Simulation summary

We ran MACE-MPA-0 (machine-learned potential) on monoclinic Hf₂Te₃SCl₄ (Cm, no. 8) (remark: doubtful: it includes the strain energy of another functional's geometry) and found that its energy of mixing ΔE_mix (reference states: HfS₂Cl₂ and HfTe₂Cl₂, both in space group C2/m) is 10.71 meV atom⁻¹.